Simulation summary

MeOH adsorbed on dried amorphous SiO2, with strained, exposed Si and 1.4 free OH per nm², coverage 0.69 per nm², intact; r2SCAN+rVV10 (remark: one small patch, and a learned potential made the glass; the surface is metastable, as it has a lower form); net charge of the adsorbed species by Bader partitioning 0.03 e; adsorbate-induced shift of the vacuum level -0.83 eV
GaN (gallium mononitride) in P6_3mc, substitutional O on the N site at the (10-10) IDB*, charge +1; r2SCAN; Bader charge on O at the site closest to the fault plane -1.36 e; nearest-neighbour distance of O at the site closest to the fault plane 1.994 Å; Bader charge of O far from the fault -1.35 e; O nearest-neighbour distance far from the fault plane 2.026 Å
gas-phase reaction Ge(NH2)2(NMe2)2 → Ge(NH2)2(NMe2) + NMe2; a collision-limit estimate on r2SCAN-D4//PBE0-D3(BJ) (remark: not checked against measurements); upper-bound log10 k(p→∞) at 200 °C, with k in s⁻¹ -8.8; upper-bound log10 k(p→∞) at 300 °C, with k in s⁻¹ -3.7; upper-bound log10 k(p→∞) at 400 °C, with k in s⁻¹ -0.1
F_i in a-In-Zn-O (In:Zn = 1:2), at a site where it rests at charge -1 as a fluoride ion, with F bonded to Zn at 2.08 Å, Zn at 2.26 Å, Zn at 2.29 Å, Zn at 2.31 Å, Fermi level at the conduction band minimum, against ½F2; DD-PBE0 (remark: a learned potential made the glass; not checked against measurements; one site in one model); formation energy in charge state -1 -3.00 eV
InGaZnO4 in P2/m, Al on Ga's site next to N on O's site, Ga and Zn ordered in rows, charge +2, spin 1/2, on the O site with 2 Ga and 2 Zn at a mean 1.99 Å, about Cs symmetry, nucleus: Al with 4 O at 1.76 to 2.04 Å and 1 N at 1.85 Å, part of the defect, 1.85 Å from the atom with the most spin; HSE06; Voronoi spin population of the atom 0.001 electrons; l = 0 projected spin population in the atom's PAW sphere -0.002 electrons; local p-channel spin population (PAW-sphere projection) -0.002 electrons
alpha-PbO2-type polymorph of TiO2 with 1 boron and 1 tantalum co-substituted for titanium in every 8 formula units, lowest arrangement found, stress-free, space group P1; HSE06 on r2SCAN+rVV10 geometries (remark: not checked against measurements; the α-PbO2-type cell's phonons weren't tested); calculated bandgap energy 4.32 eV
GaAs (gallium monoarsenide), N interstitial defect, charge 0, spin 1/2, about C2v symmetry, nucleus: Ga with 1 N at 1.92 Å and 3 As at 2.42 to 2.56 Å, 3.01 Å from the atom with the most spin, mean of 2 alike; DD-PBE0 on HSE06 geometries; Voronoi spin population of the atom 0.014 electrons
isolated neutral Ga–Os atom pair, lowest electronic state found, spin-unrestricted; scalar-relativistic MP2 (remark: less sure, as one determinant describes the pair poorly; unlike r2SCAN's); number of spin-up minus spin-down electrons with the atoms 1.4 Å apart 1
isolated neutral Ta–Os atom pair, lowest electronic state found, spin-unrestricted; scalar-relativistic r2SCAN; ⟨S²⟩ at 1 Å 1.12; ⟨S²⟩ at 1.1 Å 1.06; ⟨S²⟩ at 1.2 Å 0.75; ⟨S²⟩ at 1.3 Å 0.75; ⟨S²⟩ at 1.4 Å 0.76; ⟨S²⟩ at 1.5 Å 0.76
cyclo[C(CH2CH3)CH2CH2CH2CH2] adsorbed on Al/Co-terminated CoAl(110); optB88-vdW//rev-vdW-DF2 (remark: the same calculation in rev-vdW-DF2 missed its lab check; some starts fell apart, so it may be short-lived); E_form using CH4 gas and H2 gas as references 5.00 eV
OSG network (SiCOH) of composition Si32C16O48H32 whose bridging units are 25% CH2, reaction Si-O + HF → Si-F + H-O of one molecule with one Si-O bond, at one 1.63 Å bond picked as typical, with the attacked Si bonded to 4 O, and the leaving O to 2 Si at an angle of 128° to the bond; r2SCAN on r2SCAN+rVV10 geometries (remark: the same calculation in r2SCAN+rVV10 missed its lab check on reaction energies; the glass is a bond-switching model); energy change on reaction, starting from the free gas and the gas-free glass (negative when favoured) 0.45 eV
Gd+Nb co-substituted HfO2 with the tetragonal P42/nmc structure (cation-site fractions: 3.12% Gd, 3.12% Nb), stress-free, one quasi-random Hf30GdNbO64 cell; r2SCAN+rVV10; volume per cation 33.18 Å^3
non-crystalline Al2O3 with 7.2 surface OH groups per square nanometer, reaction O-H* + WF6 → O-WF5* + HF at a full inhibitor layer of bis(dimethylamino)dimethylsilane (bound by SiMe2(NMe2)2 + H* → SiC4H12N* + C2H7N; 1.8 per nm²), 1.11 nm² cell, gas at 10 Pa; transition-state theory on optB88-vdW//r2SCAN+rVV10 (remark: not checked against measurements; from a constrained structure, not a true saddle; one patch of a glass that a learned potential made; the slab has a lower form; the top may be a constrained point on the way into the layer; with estimated vibrations); log10 of the net rate per site in s⁻¹ at 250 °C, for this reaction in the absence of competing ones -1.8; log10 of the net rate per site in s⁻¹ at 400 °C, for this reaction in the absence of competing ones -1.3; log10 of the net rate per site in s⁻¹ at 550 °C, for this reaction in the absence of competing ones -0.9
AlN (aluminium nitride), N vacancy paired with As on the N site, in the lowest form on its migration path; HSE06 (remark: a rival form or path lies close; not checked against measurements); relaxation volume (charge state +1, electron reservoir at the VBM) 15.8 Å^3; Ω_rel for q = +1 with EF at the conduction-band minimum 22.8 Å^3
β-Si3N4(0001) surface with 6.0 NH2 and 6.0 NH groups per nm², N atom (in C4H12NSi; bonded to 2 C and Si) of the adsorbed product of the step N-H* + SiH2(NEt2)2 → N-SiH2(NEt2)* + HNEt2, coverage 0.67 per nm²; PBEsol ΔSCF on r2SCAN+rVV10 geometries (remark: not checked against measurements; the product may have lower forms); core-level N 1s binding-energy shift (relative to N bonded to 2 C and Si in gaseous SiH2(NEt2)2) -1.04 eV
ZrO2(-111) (monoclinic phase, bare surface), etch step *Zr + *OH + HCl(g) → *Zr-Cl + H2O(g) (HCl turning OH into H2O; once the site has reacted with 1 HCl), 1.33 nm² cell; ωB97M-V//r2SCAN+rVV10 (remark: not checked against measurements); adsorption energy of the reactant in the initial state, negative when bound -0.45 eV; reaction energy from the separated reactants to the adsorbed products, before desorption -0.87 eV
Si(111), with one H on each top Si atom, etch step (*Si)SiH2(OH) + HF(g) + H2O(g) → *SiH + H2O(g) + SiH2F(OH)(g) (HF breaking the last Si-Si back bond, with H2O as the proton's relay), 1.15 nm² cell; ωB97M-V//r2SCAN+rVV10 with a CCSD(T) cluster correction (remark: not checked against measurements); ΔEco-ads of the two molecules prior to reaction (negative means binding) -0.85 eV; energy of the separated products relative to the separated reactants -1.29 eV; reaction energy from the separated reactants to the adsorbed products, before desorption -1.70 eV; total desorption energy of both gaseous products 0.41 eV
Ge (germanium), In substitutional, with the pure elements as reservoirs; rev-vdW-DF2 with HSE06 band edges (remark: an unsure finite-size correction; not checked against measurements); defect formation energy at mid-gap 0.75 eV; defect charge state q (EF at midgap) -1 e
aqueous Ge–Ge hydrolysis of the germanium model cluster Ge(GeH3)2F–GeH3, 3 further explicit waters, in pure water, an alternative to the lowest path found, direct path with no adduct; ωB97M-V/SMD//B3LYP-D4 (remark: this method missed its lab check; ωB97M-V's barriers for Ge and SiGe are far above those from measured etch rates); Gibbs energy of activation at 25 °C taken as the largest increase from the reactants or any preceding minimum 154.2 kJ/mol
amorphous In2O3, O atom (bonded to 3 In; 3.08 Å from the defect) at an O vacancy (charge +2; the missing O was bonded to 4 In; nearest metals In at 2.2 Å, In at 2.4 Å, In at 2.4 Å, In at 2.7 Å and In at 4.0 Å); HSE06 on r2SCAN geometries (remark: such values missed their lab check; a learned potential made the glass); ¹⁷O quadrupole coupling constant (C_Q) 4.92 MHz
carbon substituting for nitrogen at the 180-degree domain wall on (10-10) in wurtzite AlN, the zigzag inversion boundary IDB*, at -2% biaxial strain across the polar axis, charge -1, one defect per 92 Å² of wall; HSE06 on r2SCAN+rVV10 geometries (remark: not checked against measurements; uncorrected for its images' field, which can attract the wall); binding energy of the defect to the domain wall, positive for attraction 0.036 eV; unsigned energy difference of the defect between the two domains 0.000 eV
amorphous multicomponent oxide with In, Ga and Zn cations in a mole ratio of 2:1:1, O atom (bonded to 2 In and 1 Ga; 3.60 Å from the defect) at an O vacancy holding one H (charge -1; as H on metal; the missing O was bonded to 2 In and 1 Ga; nearest metals Ga at 1.5 Å, In at 1.7 Å, In at 2.3 Å, Ga at 3.8 Å and In at 3.9 Å); r2SCAN (remark: not checked against measurements; a learned potential made the glass; metals trap two of the electrons, and in HSE06 such forms are almost never as stable as charge +1; without the cell's charged background, about 0.2 eV higher per unit of positive charge; with the core hole its sign may differ); O 1s binding energy shift without final-state effects, relative to the O average in the defect-free film 0.11 eV; O 1s BE shift (initial state only, same atom, defective minus pristine) 0.02 eV
interstitial H near the interface of Al2O3 on 4H-SiC(0001), 4.9 Å into the amorphous Al2O3 from interface 1, the Si face, (0001), of 4H-SiC against Al2O3, bonded to 1 O at charge +1, bonded to 2 Al at charge -1, Fermi level at the VBM of 4H-SiC, against H2 molecules; r2SCAN (remark: one site in one model; its depth differs with its charge; not checked against measurements); defect formation energy in charge state -1 2.55 eV
4H-carborundum, S on the C site, 4H polytype, hexagonal (h) C site, charge +2, no free-carrier scattering, 1e20 defects/cm³, averaged over directions; HSE06 (partly with r2SCAN force constants) + T-matrix and Boltzmann transport (remark: the same calculation in r2SCAN missed its lab check on dopants that give free carriers); lattice thermal conductivity at 300 K with defect scattering from the mass difference only 372 W/mK
interstitial O2 molecule in 1:1:2 amorphous In-Ga-Zn oxide (ratio In:Ga:Zn), charge -1, as a superoxide ion, with O bonded to Zn at 2.12 Å, and O bonded to Zn at 2.12 Å, Zn at 2.13 Å, Zn at 2.28 Å; r2SCAN (remark: a learned potential made the glass); d_O–O 1.344 Å; highest harmonic vibrational frequency of the defect atoms (host fixed) 1068 cm^-1; average Bader charge of those O atoms -0.45 e
isolated neutral Mg–V atom pair, lowest electronic state found; scalar-relativistic r2SCAN; energy gap between the two lowest electronic configurations found at 1.1 Å 0.19 eV; energy gap between the two lowest electronic configurations found at 1.2 Å 0.31 eV; energy gap between the two lowest electronic configurations found at 1.3 Å 0.31 eV; energy gap between the two lowest electronic configurations found at 1.4 Å 0.53 eV; energy gap between the two lowest electronic configurations found at 1.5 Å 0.77 eV; energy gap between the two lowest electronic configurations found at 1.6 Å 0.78 eV
the gas-phase dissociative ionization e⁻ + BCl3(PMe3) → BCl2(PMe3) + Cl⁺ + 2 e⁻; PBE0-D3(BJ)//ωB97X-D3(BJ) (remark: not checked against measurements); minimum energy thermochemically required for the reaction at 0 K 17.54 eV
MoSi2 (moly disilicide) in I4/mmm, freestanding 3.13-nm-thick (001)-oriented thin film, 24 atomic layers, both faces Si-terminated and cut 1.29 Å above the next Mo layer, 300 K, current along [010]; r2SCAN (remark: not checked against measurements); G_ball/W 6.75 G₀/nm; area-specific ballistic conductance G_bal/A 0.167 ×10¹⁵ S/m²; ballistic conductance per area normalized to the bulk value 1.54; relative conductivity σ/σ_bulk (constant-τ approximation, same τ for both) 1.38
SiCl* + * → Cl* + Si* on Mo(111), with * a surface site; optB88-vdW//rev-vdW-DF2 (remark: not checked against measurements); reaction energy at infinite separation of the adsorbed species -1.30 eV
gas-phase reaction SiMe4 + NH3 → SiMe3(NH2) + CH4; r2SCAN-D4//PBE0-D3(BJ) (remark: not checked against measurements; the barrier from the reactants' complex may be much higher); enthalpy of activation, ΔH‡, at T = 298 K for a single step, with separated reactants as the zero of enthalpy 207.3 kJ/mol
acac(ads) + H2O(ads) → Hacac(ads) + OH(ads) on Rh(111), Hacac: acetylacetone (enol), acac: acetylacetonate; optB88-vdW//rev-vdW-DF2 (remark: the same calculation in rev-vdW-DF2 missed its lab check; the saddle is mainly another motion than the bond's breaking); E_act vs. separately adsorbed reactants 0.28 eV
N adatom on hcp Ru(10-11), one per simulation cell, cut with its top layer 0.34 Å above the next, 105 Å² surface cell; r2SCAN (remark: not checked against measurements); k∥-conserving fraction of electron reflection 0.68; fraction of electron reflection that is interband 0.57